First-principles data

## rutile GeO<sub>2</sub> [P4<sub>2</sub>/mnm], copper incorporated on the germanium sublattice (CuGe), most stable configuration of each charge state
HSE06 results
remark: the supercell may bias an open shell's anisotropy; not checked against measurements
change in formation energy at a hydrostatic volume change of -1.5% (charge -1, Fermi level at the valence band top): 52 meV
change in formation energy at a hydrostatic volume change of +1.5% (charge -1, Fermi level at the valence band top): -52 meV
change in formation energy at -2% biaxial strain in the (001) plane (charge -1, Fermi level at the valence band top): 86 meV
change in formation energy at +2% biaxial strain in the (001) plane (charge -1, Fermi level at the valence band top): -52 meV
change in formation energy at -1% strain under uniaxial stress along [100] (charge -1, Fermi level at the valence band top): 15 meV
change in formation energy at +1% strain under uniaxial stress along [100] (charge -1, Fermi level at the valence band top): -4 meV

## 4H-SiC [P63mc], O on C's site next to P on Si's site, in its lowest form at each charge
HSE06 results
remark: the pair may not be bound; not checked against measurements
change in formation energy at a hydrostatic volume change of -1.5% (charge +3, Fermi level at the valence band top): -30 meV
change in formation energy at a hydrostatic volume change of +1.5% (charge +3, Fermi level at the valence band top): 27 meV
change in formation energy at -2% biaxial strain in the (001) plane (charge +3, Fermi level at the valence band top): 231 meV
change in formation energy at +2% biaxial strain in the (001) plane (charge +3, Fermi level at the valence band top): 205 meV
change in formation energy at -1% strain under uniaxial stress along [100] in the most favourable orientation (charge +3, Fermi level at the valence band top): 145 meV
change in formation energy at +1% strain under uniaxial stress along [100] in the most favourable orientation (charge +3, Fermi level at the valence band top): 64 meV

## B2 RuAl, hafnium incorporated on the aluminum sublattice (HfAl)
PBEsol results
remark: not checked against measurements
change in formation energy at a hydrostatic volume change of -1.5%: 154 meV
change in formation energy at a hydrostatic volume change of +1.5%: -146 meV
change in formation energy at -2% biaxial strain in the (001) plane: 236 meV
change in formation energy at +2% biaxial strain in the (001) plane: -181 meV
change in formation energy at -1% strain under uniaxial stress along [100]: 38 meV
change in formation energy at +1% strain under uniaxial stress along [100]: -33 meV

## beta-Si<sub>3</sub>N<sub>4</sub> [P6<sub>3</sub>/m], boron–boron complex (BSi–BSi), most stable configuration of each charge state
HSE06 results
remark: the supercell may bias an open shell's anisotropy; not checked against measurements
change in formation energy at a hydrostatic volume change of -1.5% (charge -1, Fermi level at the valence band top): -332 meV
change in formation energy at a hydrostatic volume change of +1.5% (charge -1, Fermi level at the valence band top): 314 meV
change in formation energy at -2% biaxial strain in the (001) plane (charge -1, Fermi level at the valence band top): -655 meV
change in formation energy at +2% biaxial strain in the (001) plane (charge -1, Fermi level at the valence band top): 499 meV
change in formation energy at -1% strain under uniaxial stress along [100] in the most favourable orientation (charge -1, Fermi level at the valence band top): -99 meV
change in formation energy at +1% strain under uniaxial stress along [100] in the most favourable orientation (charge -1, Fermi level at the valence band top): 73 meV

## alpha-quartz SiO<sub>2</sub> [P3<sub>2</sub>21], fluorine–vacancy complex (FO–VO), most stable configuration of each charge state
HSE06 results
remark: the supercell may bias an open shell's anisotropy; not checked against measurements
change in formation energy at a hydrostatic volume change of -1.5% (charge 0): -5 meV
change in formation energy at a hydrostatic volume change of +1.5% (charge 0): 9 meV
change in formation energy at -2% biaxial strain in the (001) plane (charge 0): -3 meV
change in formation energy at +2% biaxial strain in the (001) plane (charge 0): 25 meV
change in formation energy at -1% strain under uniaxial stress along [100] in the most favourable orientation (charge 0): -35 meV
change in formation energy at +1% strain under uniaxial stress along [100] in the most favourable orientation (charge 0): -17 meV

## Si, gallium–gallium complex (GaSi–GaSi), most stable configuration of each charge state
HSE06 results
change in formation energy at a hydrostatic volume change of -1.5% (charge -1, Fermi level at the valence band top): 68 meV
change in formation energy at a hydrostatic volume change of +1.5% (charge -1, Fermi level at the valence band top): -70 meV
change in formation energy at -2% biaxial strain in the (001) plane in the most favourable orientation (charge -1, Fermi level at the valence band top): -13 meV
change in formation energy at +2% biaxial strain in the (001) plane in the most favourable orientation (charge -1, Fermi level at the valence band top): -309 meV
change in formation energy at -1% strain under uniaxial stress along [110] in the most favourable orientation (charge -1, Fermi level at the valence band top): -78 meV
change in formation energy at +1% strain under uniaxial stress along [110] in the most favourable orientation (charge -1, Fermi level at the valence band top): -91 meV

## ferroelectric orthorhombic HfO<sub>2</sub>, fluorine–vacancy complex (FO–VHf), most stable configuration of each charge state
HSE06 results
remark: not checked against measurements
change in formation energy at a hydrostatic volume change of -1.5% (charge -3, Fermi level at the valence band top): 150 meV
change in formation energy at a hydrostatic volume change of +1.5% (charge -3, Fermi level at the valence band top): -157 meV
change in formation energy at -2% biaxial strain in the (001) plane (charge -3, Fermi level at the valence band top): 4 meV
change in formation energy at +2% biaxial strain in the (001) plane (charge -3, Fermi level at the valence band top): -219 meV
change in formation energy at -1% strain under uniaxial stress along [100] (charge -3, Fermi level at the valence band top): -26 meV
change in formation energy at +1% strain under uniaxial stress along [100] (charge -3, Fermi level at the valence band top): 15 meV

## hexagonal La2O3 [P-3m1], Cr on La's site, in its lowest form at each charge
HSE06 results
remark: the supercell may bias an open shell's anisotropy; not checked against measurements
change in formation energy at a hydrostatic volume change of -1.5% (charge +1, Fermi level at the valence band top): -12 meV
change in formation energy at a hydrostatic volume change of +1.5% (charge +1, Fermi level at the valence band top): -8 meV
change in formation energy at -2% biaxial strain in the (001) plane (charge +1, Fermi level at the valence band top): -393 meV
change in formation energy at +2% biaxial strain in the (001) plane (charge +1, Fermi level at the valence band top): 337 meV
change in formation energy at -1% strain under uniaxial stress along [100] in the most favourable orientation (charge +1, Fermi level at the valence band top): -1 meV
change in formation energy at +1% strain under uniaxial stress along [100] in the most favourable orientation (charge +1, Fermi level at the valence band top): 41 meV

## GaN, copper incorporated on the gallium sublattice (CuGa), most stable configuration of each charge state
HSE06 results
remark: a doubtful electronic state; not checked against measurements
change in formation energy at a hydrostatic volume change of -1.5% (charge 0): 4 meV
change in formation energy at a hydrostatic volume change of +1.5% (charge 0): -6 meV
change in formation energy at -2% biaxial strain in the (001) plane (charge 0): -138 meV
change in formation energy at +2% biaxial strain in the (001) plane (charge 0): -77 meV
change in formation energy at -1% strain under uniaxial stress along [100] in the most favourable orientation (charge 0): -25 meV
change in formation energy at +1% strain under uniaxial stress along [100] in the most favourable orientation (charge 0): -50 meV

## AlN, magnesium–vacancy complex (MgAl–VN), most stable configuration of each charge state
HSE06 results
remark: not checked against measurements
change in formation energy at a hydrostatic volume change of -1.5% (charge 0): 48 meV
change in formation energy at a hydrostatic volume change of +1.5% (charge 0): -58 meV
change in formation energy at -2% biaxial strain in the (001) plane (charge 0): 102 meV
change in formation energy at +2% biaxial strain in the (001) plane (charge 0): -182 meV
change in formation energy at -1% strain under uniaxial stress along [100] in the most favourable orientation (charge 0): 17 meV
change in formation energy at +1% strain under uniaxial stress along [100] in the most favourable orientation (charge 0): -31 meV

## Co [Fm-3m], magnesium on a lattice site (MgCo)
RPBE results
remark: this method missed its lab check
change in formation energy at a hydrostatic volume change of -1.5%: 98 meV
change in formation energy at a hydrostatic volume change of +1.5%: -99 meV
change in formation energy at -2% biaxial strain in the (111) plane: 189 meV
change in formation energy at +2% biaxial strain in the (111) plane: -192 meV
change in formation energy at -1% strain under uniaxial stress along [100]: 16 meV
change in formation energy at +1% strain under uniaxial stress along [100]: -19 meV

## ZnO, tin incorporated on the zinc sublattice (SnZn), most stable configuration of each charge state
HSE06 results
remark: unreliable, as a carrier is only weakly bound; not checked against measurements
change in formation energy at a hydrostatic volume change of -1.5% (charge +1, Fermi level at the valence band top): 177 meV
change in formation energy at -2% biaxial strain in the (001) plane (charge +1, Fermi level at the valence band top): 267 meV
change in formation energy at -1% strain under uniaxial stress along [100] (charge +1, Fermi level at the valence band top): 56 meV
change in formation energy at +1% strain under uniaxial stress along [100] (charge +1, Fermi level at the valence band top): -26 meV